DLPNO-CCSD(T)/CBS//B3LYP-D4 plus ωB97M-V/SMD solvation run on hydrolytic B-O cleavage of B(OH)2-OSi(OH)3 (a cluster representing borosilicate glass) by aqueous acid (H3O⁺), no further explicit waters, etchant at 1 mol/L, associative path (remark: this method missed its lab check; with so few waters the separated reactants lie too high, so the etchant seems too reactive) finished: ΔG of the reactant complex vs. separated reactants (25 °C) = -5.8 kJ mol⁻¹, free energy of the B–O bond-forming transition state TS1 relative to the isolated reactants at 25 °C = 74.3 kJ mol⁻¹, Gibbs free energy of the intermediate (adduct) relative to the separated reactants at 25 °C = 57.3 kJ mol⁻¹, relative free energy of the product complex (PC) at 25 °C, with the sum of the isolated reactants set to zero = 20.1 kJ mol⁻¹
ωB97M-V/C-PCM//B3LYP-D4 run on Si-Si oxidation in the Si(SiH3)2(OH)-SiH3 silicon cluster model by H2O2(aq), with 2 extra water molecules treated explicitly, 1 mol L⁻¹ etchant, oxidation via a multistep mechanism (remark: this method missed its lab check) finished: ΔG of the reactant complex vs. separated reactants (25 °C) = 18.6 kJ mol⁻¹, Gibbs free energy of the intermediate (adduct) relative to the separated reactants at 25 °C = 99.7 kJ mol⁻¹, second transition-state free energy at 25 °C for silicon–oxygen bond formation with hydrogen transfer and cleavage of the Si–Si and O–O bonds, referenced to infinitely separated reactants = 113.4 kJ mol⁻¹, relative free energy of the product complex (PC) at 25 °C, with the sum of the isolated reactants set to zero = -508.1 kJ mol⁻¹
r2SCAN-D4/SMD//B3LYP-D4 run on Zr-O bond scission in Zr(OH)3-OSi(OH)3 (Zr silicate cluster model) by H2O2 in water without O-O bond cleavage, 3 additional explicit water molecules, 1 M etchant, pathway in which the metal first binds the incoming group (remark: this method missed its lab check; includes the metal's uptake of water; the metal may hold too few waters; forms with a further bridge, which can be much lower, were left out) finished: ΔG of the reactant complex vs. separated reactants (25 °C) = -23.2 kJ mol⁻¹, free energy of the Zr–O bond-forming transition state TS1 relative to the isolated reactants at 25 °C = -15.9 kJ mol⁻¹, ΔG(INT1) at 25 °C relative to separated reactants (scissile bond intact, incoming non-water ligand coordinated to the metal) = -36.6 kJ mol⁻¹, ΔG(TS2, 3 H transfers) vs. separated reactants at 25 °C = -22.5 kJ mol⁻¹, relative free energy of the bond-intact second intermediate bearing a new non-aqua ligand on the metal (25 °C, sum of isolated reactants set to zero) = -55.2 kJ mol⁻¹, relative Gibbs energy of transition state 3 (Zr-O formation and 2 H transfers, separated reactants = 0, 25 °C) = -37.8 kJ mol⁻¹
LC-ωPBE-D3(BJ)/SMD//B3LYP-D4 run on aqueous cleavage of the Si-Si bond of Si(OSiH3)(SiH3)(OH)-SiH3 (a cluster model of silicon with oxygen) by OH⁻, explicit solvation by 3 further H2O, 1 mol dm⁻³ etchant, by an associative mechanism (remark: this method missed its lab check) finished: ΔG of the reactant complex vs. separated reactants (25 °C) = -15.0 kJ mol⁻¹, Gibbs free energy of the first transition state (Si-O bond formation and H transfer) relative to the separated reactants at 25 °C = 38.8 kJ mol⁻¹, G(first intermediate, adduct) − G(separated reactants) at 25 °C = 7.4 kJ mol⁻¹, Gibbs energy change from the separated reactants to transition state 2 (Si–Si bond scission) at 25 °C = 21.1 kJ mol⁻¹, Gibbs free energy of the second intermediate (bond cleaved, new group on the central atom) relative to the separated reactants at 25 °C = -0.1 kJ mol⁻¹, Gibbs free energy of TS3 (H transfer) relative to the separated reactants at 25 °C = 0.8 kJ mol⁻¹
PBE0-D3(BJ)/SMD//B3LYP-D4 run on Si–N bond cleavage in the silicon oxynitride cluster model Si(OSiH3)3-NHSiH3 by OH⁻ in aqueous solution, explicit solvation by 3 further H2O, 1 mol dm⁻³ etchant, by an associative mechanism (remark: this method missed its lab check) finished: ΔG of the reactant complex vs. separated reactants (25 °C) = 32.2 kJ mol⁻¹, free energy of the Si–O bond-forming transition state TS1 relative to the isolated reactants at 25 °C = 48.9 kJ mol⁻¹, G(first intermediate, adduct) − G(separated reactants) at 25 °C = 5.0 kJ mol⁻¹, Gibbs free energy of the second transition state (H transfer) relative to the separated reactants at 25 °C = 40.8 kJ mol⁻¹, ΔG(separated reactants → adduct Int2) at 25 °C = 30.4 kJ mol⁻¹, relative free energy of the product complex (PC) at 25 °C, with the sum of the isolated reactants set to zero = -33.9 kJ mol⁻¹
PBE0-D3(BJ)/SMD//B3LYP-D4 run on aqueous acid etch step on an oxidized Zr nitride surface (cluster Zr(OH)3-NHZr(OH)3, Zr-N bond hydrolyzed with H3O⁺), 3 extra explicit H2O, [etchant] = 1 M, hydrolysis pathway (remark: this method missed its lab check; includes the metal's uptake of water; the metal may hold too few waters; forms with a further bridge, which can be much lower, were left out) finished: ΔG of the reactant complex vs. separated reactants (25 °C) = -141.3 kJ mol⁻¹, relative free energy of the product complex (PC) at 25 °C, with the sum of the isolated reactants set to zero = -170.4 kJ mol⁻¹
LC-ωPBE-D3(BJ)/SMD//B3LYP-D4 run on HF-induced splitting of B(OH)2-OB(OH)2 (B2O3 model cluster) at its B–O bond with H3O⁺ as co-reactant under aqueous conditions, explicit solvation by 3 extra waters, 1 molar etchant in preassociated form, associative channel (remark: this method missed its lab check) finished: ΔG of the reactant complex vs. separated reactants (25 °C) = 33.3 kJ mol⁻¹, Gibbs energy change at 25 °C on going from the separated reactants to transition state 1 (B-F formation accompanied by 3 H transfers) = 55.3 kJ mol⁻¹, G(first intermediate, adduct) − G(separated reactants) at 25 °C = 15.5 kJ mol⁻¹, ΔG(separated reactants → adduct Int2) at 25 °C = 26.5 kJ mol⁻¹, ΔG(TS3, B–O cleavage) vs. separated reactants at 25 °C = 39.4 kJ mol⁻¹, relative free energy of the product complex (PC) at 25 °C, with the sum of the isolated reactants set to zero = 17.0 kJ mol⁻¹
LC-ωPBE-D3(BJ)/SMD//B3LYP-D4 run on H3O⁺-assisted cleavage of the Si–N bond of Si(NHSiH3)2(NH2)-NH2 (a Si3N4 model cluster) by HF in water, explicit solvation by 3 extra waters, 1 molar etchant in preassociated form, associative channel (remark: this method missed its lab check) finished: ΔG of the reactant complex vs. separated reactants (25 °C) = -32.1 kJ mol⁻¹, Gibbs energy change at 25 °C on going from the separated reactants to transition state 1 (Si-F formation accompanied by 2 H transfers) = -15.8 kJ mol⁻¹, G(first intermediate, adduct) − G(separated reactants) at 25 °C = -58.4 kJ mol⁻¹, ΔG(separated reactants → adduct Int2) at 25 °C = -101.9 kJ mol⁻¹, relative free energy of the product complex (PC) at 25 °C, with the sum of the isolated reactants set to zero = -150.3 kJ mol⁻¹